Simulation summary

compound, symmetry, method, remark, energy relative to the composition-weighted average of Ca₂Zn₃Al and Ca₂Cu₃Al in their P63/mmc forms [meV atom⁻¹]
Ca2Zn2CuAl, Cmcm, HSE06, doubtful, 1.163